Computed values

formula; symmetry; system; functional; remark; result
Al; Fm-3m; cleavage through a sheet of Zn on Al sites in the (111) plane, 3.63 Zn per nm² or 1 per 4 primitive cells of the plane, neutral cell, cut between atomic planes 2.30 Å apart; RPBE on rescaled r2SCAN geometries; not checked against measurements; relaxed cleavage energy (sum over both faces) 1.438 J/m2
Pd7Ga3; C2/m; r2SCAN structure, axes b < c < a; hybrid DFT (HSE06); -; ρ×λ figure of merit (constant mean free path, from the isotropic average of the conductivity tensor) 18.9 ×10⁻¹⁶ Ω m²
InGaZnO4 in the amorphous phase; -; "In atom (with a share of the trapped electrons; neighbours O at 2.15, 2.16, 2.19 and 2.20 Å; nearest metal Ga at 2.92 Å; 4.7 Å from the defect) at an O vacancy holding one H (charge -1; as H on metal; the missing O was bonded to 2 Ga and 1 Zn; nearest metals Ga at 1.9 Å, Zn at 2.5 Å, Ga at 2.9 Å, Ga at 3.1 Å and In at 3.6 Å)"; DFT (r2SCAN); "such values missed their lab check, which had only other elements; a learned potential made the glass; metals trap two of the electrons, and in HSE06 such forms are almost never as stable as charge +1; includes a lasting rearrangement of the glass"; "¹¹⁵In quadrupolar coupling constant C_Q 176 MHz; electric-field-gradient (EFG) asymmetry η 0.33"
gaseous MoO(NH2)2; -; name: diamidooxomolybdenum; PBE0-D3(BJ)//ωB97X-D3(BJ); "not checked against measurements; a ground state's spin is unsure"; "IE_v 6.90 eV; ionization energy (adiabatic) 6.86 eV; VEA 0.11 eV; adiabatic electron affinity (AEA) 0.91 eV"